{"compound": "Co3B7O13I", "space_group": "R3c", "method": "r2SCAN+U", "sizes of spin moments (with spin-orbit coupling, Co) [μB]": 2.58}
{"compound": "Ca2AlWO6", "space_group": "P2_1/c", "method": "r2SCAN+U", "sizes of spin moments (with spin-orbit coupling, W) [μB]": 0.42, "net spin moment (with spin-orbit coupling) [μB per formula unit]": 0.97}
{"compound": "Mg3TiAu12", "space_group": "P4/mmm", "method": "r²SCAN", "sizes of spin moments (with spin-orbit coupling, Ti) [μB]": 1.22}
{"compound": "Rb3NpSb2Te6", "space_group": "C2/m", "method": "r2SCAN+rVV10", "sizes of spin moments (with spin-orbit coupling, Np) [μB]": 3.71}
{"compound": "TaMnRuAl", "space_group": "F-43m", "method": "r²SCAN", "sizes of spin moments (with spin-orbit coupling, Mn) [μB]": 1.52}
{"compound": "Cs3NpSn2Te6", "space_group": "C2/m", "method": "r2SCAN+rVV10", "sizes of spin moments (with spin-orbit coupling, Np) [μB]": 3.11}
{"compound": "KTlPu2Br8", "space_group": "P2/m", "method": "r2SCAN+rVV10", "sizes of spin moments (with spin-orbit coupling, Pu) [μB]": 4.61}
{"compound": "Hf3Co4Zn", "space_group": "R-3m", "method": "r²SCAN", "sizes of spin moments (with spin-orbit coupling, Hf) [μB]": 0.21, "net spin moment (with spin-orbit coupling) [μB per formula unit]": 2.15}
{"compound": "Y2FeSn6", "space_group": "Cmmm", "method": "r²SCAN", "sizes of spin moments (with spin-orbit coupling, Fe) [μB]": 2.49}
{"compound": "TiTa2W", "space_group": "P4/mmm", "method": "r²SCAN", "sizes of spin moments (with spin-orbit coupling, Ti) [μB]": 0.70}
{"compound": "RbPbCrCl6", "space_group": "P312", "method": "r2SCAN+U+rVV10", "sizes of spin moments (with spin-orbit coupling, Cr) [μB]": 2.74}
{"compound": "C8H16Cl2CuHg2N8", "space_group": "P-1", "method": "r2SCAN+rVV10", "sizes of spin moments (with spin-orbit coupling, Cu) [μB]": 0.62, "net spin moment (with spin-orbit coupling) [μB per formula unit]": 1.00}